Simulation summary

Pt3Zn2 (space group P4/mmm) by DFT-HSE06 => theoretical band gap 0.0 eV
BeHgS2(110) surface (space group I-42d), 3.8 Å film by DFT-HSE06 => surface energy 0.3 J/m2
Hf2Pd3Ag(110) surface (space group P4mm), 9.7 Å film by DFT-PBEsol => density of states within about 0.2 eV of the Fermi level 0.603 states/eV per atom
HgO (space group P3221), Au substituting for Hg, 1 in 12 by r2SCAN+D3(BJ)-ATM => net spin moment of the cell 1 μB, largest spin moment on one atom 0.318 μB
TiSnPtS6 (space group R3), 2D form, 1 layer by rVV10 (remark: doubtful) => ionization potential 6.7 eV
α-Sr2VO4 by vdW-DF2 => density of states within about 0.4 eV of the Fermi level 0.301 states/eV per atom, spin polarisation near the Fermi level 74.06 %, largest spin moment on one atom 0.775 μB
tetragonal yttrium dicarbide, Hf replacing Y, 1 in 8 by DFT-PBEsol => density of states within about 0.4 eV of the Fermi level 0.255 states/eV per atom
HfCoAl (space group P31m), Zn replacing Co (9-fold site), 1 in 9 by DFT-r2SCAN => lattice constant a 6.855 Å, lattice constant c 3.399 Å, mean distance from the doped site to its 9 nearest neighbours 2.729 Å, change in volume per atom 1.422 %
Sr3Au6Zn3Al2Ga (space group F222) by PET-OMat-S (machine-learned potential) => volume 22 Å³/atom
TaNbIn (space group I4mm), Sn replacing In, 1 in 9 by DFT-HSE06 => substitution energy -0.6 eV
TiOsRuSi (space group F-43m) by DFT-PBEsol => energy of mixing from TiRu2Si and TiOs2Si in the Fm-3m structure -1.977 meV/atom
RuPt2Au(11-20) surface (space group R-3m), 5.5 Å film by PET-OMAD-S (machine-learned potential) => surface energy 2.1 J/m2
strontium peroxide(100) surface (space group Cmcm), 5.2 Å film by DFT (LDA) (remark: doubtful: it includes the strain energy of another functional's geometry) => surface energy 0.5 J/m2
Mn3Ni2(001) surface (space group P4/mmm), 7.6 Å film by DFT-PBEsol (remark: doubtful) => surface energy 2.4 J/m2
In7P4As3 (space group Cm) by DFT-HSE06 => theoretical widest gap near the Fermi level 0.898 eV, theoretical gap between filled and empty levels 0.898 eV
Cr4SnS8(001) surface (space group F-43m), 10.0 Å film by TM (remark: doubtful) => work function 5.2 eV